1. BaRhPdBi2 (P21/m): LDA (remark: doubtful: it includes the strain energy of another functional's geometry) formation energy -0.57 eV per atom
2. ordered Sb₂Se₀.₅Te₂.₅, ultrathin sheet: r²SCAN+rVV10 ionization energy 5.00 eV
3. ordered Hf₀.₅Ti₀.₅Al (No. 123), neutral Hᵢ center, 32-atom cell, from the pure elements: rMS-RPBEl (remark: doubtful: it includes the strain energy of another functional's geometry) formation energy 0.11 eV
4. In2AlSb3 (Pmmn): r2SCAN (remark: doubtful: it includes the strain energy of another functional's geometry) formation energy 0.01 eV per atom
5. Ti₄P₃ (No. 220): r²SCAN+rVV10 density of states within about 0.4 eV of the Fermi level 0.659 states/eV per atom
6. LaRhAsO (No. 129): MACE-MPA-0 (machine-learned potential) bulk modulus 97 GPa
7. ordered Ta₇W₀.₅Mo₀.₅ (No. 123), neutral V_Ta center (site 4 of 5), 32-atom cell: MVS density of states within about 0.4 eV of the Fermi level 1.046 states/eV per atom
8. In₂SnTeO₈(010) (No. 65), 10.5 Å film: mTASK ionization energy 7.47 eV
9. Sc6Te3SeS2 (C2/m), (010) surface, 17.4 Å film: v2-sregTM density of states within about 0.2 eV of the Fermi level 0.663 states/eV per atom
10. half-Heusler TiNiGe (No. 216): PBEsol+DMFT largest lasting moment of a d shell in the paramagnet 0.036 μB, largest instantaneous moment of a d shell 1.606 μB
11. NiMoF₆ (No. 148), neutral Hᵢ center, 32-atom cell: PBEsol computed widest gap near the Fermi level 0.298 eV, computed gap between filled and empty levels 0.000 eV
12. Ba₆SSe₃Te₂ (No. 12), neutral V_Ba center (next to 2 S, 3 Se and 1 Te), 36-atom cell: r²SCAN50 computed widest gap near the Fermi level 2.261 eV, largest spin moment on one atom 0.730 μB
13. SrPd₂GaSi(100) (No. 129), 4.3 Å film: HSE06 density of states within about 0.2 eV of the Fermi level 0.291 states/eV per atom
14. NbPd6Sn (P4/mmm), neutral Pd vacancy (next to 2 Nb, 8 Pd and 2 Sn), 32-atom cell: PBEsol density of states within about 0.4 eV of the Fermi level 0.552 states/eV per atom
15. LaCo₂ (No. 191): r2SCAN (remark: doubtful) volume 19.7 Å³ per atom
16. Al₇P₅As₂ (No. 8), neutral P_Al center (site 2 of 7), 42-atom cell: revTPSS computed widest gap near the Fermi level 1.103 eV, computed gap between filled and empty levels 0.096 eV
17. AuIn₂ (No. 225), Hf_In center, 12.5% Hf: OFR2 density of states within about 0.4 eV of the Fermi level 0.407 states/eV per atom
18. Cr₂ZnC (No. 194), neutral V_C center, 32-atom cell: r2SCAN (remark: doubtful) mean outward shift of the defect site's first shell of neighbours -0.160 Å, largest shift of a host atom 0.160 Å
19. Sr₃Pd₄Sb₄ (No. 71), neutral Pdᵢ center, 33-atom cell: TM density of states within about 0.4 eV of the Fermi level 0.446 states/eV per atom
20. Ca2Ni3ZnSi4 (C222), Pd substituting for Ni (4-fold site), 1 in 9: r2SCAN substitution energy -0.66 eV
21. Au₃Ag₇ (No. 12): HSE06 computed band gap 0.00 eV
22. CaRuFeP2 (I-4m2), neutral P vacancy, 25-atom cell: BLYP density of states within about 0.4 eV of the Fermi level 0.591 states/eV per atom, spin polarisation near the Fermi level -15.50 %, net spin moment of the cell 2.35 μB, largest spin moment on one atom 1.211 μB
23. CoTeBr (C2/m), sheet, 1 layer: LDA electron affinity 4.62 eV
24. CsTlZn₂Sb₂ (No. 164): r²SCAN+SOC (remark: doubtful: it includes the strain energy of another functional's geometry) formation energy -0.27 eV per atom
25. AgBrCl (No. 8), ultrathin sheet, 1 layer: HSE06+D3(BJ) density of states within about 0.2 eV of the Fermi level 0.817 states/eV per atom
26. MoPd7 (I4/mmm): SevenNet-l3i5 (machine-learned potential) (remark: without LO-TO splitting) highest zone-center phonon 205 cm⁻¹
27. HfZrBiSb (P-3m1), (11-20) surface, 10.3 Å film: LDA density of states within about 0.2 eV of the Fermi level 0.671 states/eV per atom
28. Cs₃K₂AuAs₂(112̄0) (No. 166), 8.9 Å film: HISS (remark: doubtful: it includes the strain energy of another functional's geometry) surface energy 0.33 J/m²
29. Nb₂W₂S₅Se₃ (No. 1), As_Se center (site 3 of 3), 1 in 6: r²SCAN+SOC (remark: doubtful: it includes the strain energy of another functional's geometry) substitution energy 1.55 eV
30. Ni₂Zr₃Ge₄(010) (No. 12), 8.0 Å film: r²SCAN+rVV10 work function 4.35 eV
31. GaAl₄As₄Sb (No. 5): mBJ electron effective mass 0.22 electron masses
32. Ca₃InN₃(0001) (No. 176), 7.5 Å film: PET-MAD-S 1.6 (machine-learned potential) surface energy 0.61 J/m²